[r²SCAN+rVV10] α-quartz SiO2(10-10) with 7.6 vicinal silanols per nm², etch step (*O)3Si(OH) + HF(g) + NH3(g) → (*O)2SiF(OH) + *OH + NH3(g) (HF breaking the Si-O back bond, with NH3 as the proton's relay), 1.31 nm² supercell (remark: not checked against measurements; a better way to the gas may need less): energy required to desorb the volatile reaction product = 0.55 eV